DFT results

Task: estimate the r2SCAN meta-GGA result for wz-ZnO with a cation-site Ca concentration of 25% ((0001) film, +2% epitaxial strain, one Zn<sub>36</sub>Ca<sub>12</sub>O<sub>48</sub> SQS supercell, single-domain state) (remark: not checked against measurements).
Answer: C11 169 GPa, C12 107 GPa, C13 93 GPa, C33 126 GPa and C44 42 GPa

Q: What does DFT-LDA give for HfO<sub>2</sub> (polar orthorhombic, No. 29) doped with Y on 6.25% of cation sites and H on 3.12% of anion sites (σ = 0, Hf<sub>30</sub>Y<sub>2</sub>O<sub>62</sub>H<sub>2</sub> SQS (one configuration), monodomain, direction 1 = longest axis, direction 3 = +P defined from the fluorite structure) (remark: not checked against measurements)?
A: The C11 is 409 GPa, the C22 is 404 GPa, the C33 is 391 GPa, the C23 is 138 GPa, the C13 is 132 GPa and the C12 is 167 GPa.

Task: estimate the r2SCAN meta-GGA result for wurtzite GaN with 12.5% Ca and 12.5% Ge on the cation sublattice (fully relaxed, single Ga<sub>36</sub>Ca<sub>6</sub>Ge<sub>6</sub>N<sub>48</sub> SQS, single domain) (remark: not checked against measurements).
Answer: C11 290 GPa, C12 123 GPa, C13 97 GPa, C33 305 GPa and C44 79 GPa

Task: estimate the DFT (PBEsol) result for the polar Pca2₁ phase of ZrO<sub>2</sub> with 12.5 cat.% Ho and compensating vacancies on 3.12% of O sites (σ = 0, Zr<sub>28</sub>Ho<sub>4</sub>O<sub>62</sub> SQS (one configuration), monodomain, direction 1 = longest axis, direction 3 = +P defined from the fluorite structure) (remark: not checked against measurements; a more distorted form of the stress-free polar phase is lower).
Answer: C11 331 GPa, C22 350 GPa, C33 361 GPa, C23 130 GPa, C13 118 GPa and C12 141 GPa

Q: What does DFT-LDA give for wurtzite Zn0.67Mg0.33O with Ge on 4.17% of the cation sites and compensating vacancies on 4.17% of the cation sites (stress-free, one quasi-random Zn28Mg16Ge2O48 cell, single domain) (remark: not checked against measurements)?
A: The C11 is 189 GPa, the C12 is 111 GPa, the C13 is 94 GPa, the C33 is 157 GPa and the C44 is 40 GPa.